Simulation summary

crystal  system  method  remark  ⁷¹Ga quadrupolar coupling constant C_Q [MHz]
a-InGaZnO₄ (low density, 5.24 g/cc)  Ga atom (bonded to 4 O; 3.42 Å from the defect) at interstitial H (charge -1; as a hydroxyl; nearest metals Ga at 2.5 Å, Ga at 2.7 Å, In at 2.7 Å, Ga at 3.3 Å and Zn at 3.3 Å)  HSE06 on r2SCAN geometries  such values missed their lab check; a learned potential made the glass; metals trap two of the electrons, and in HSE06 such forms are almost never as stable as charge +1; includes a lasting rearrangement of the glass  15.3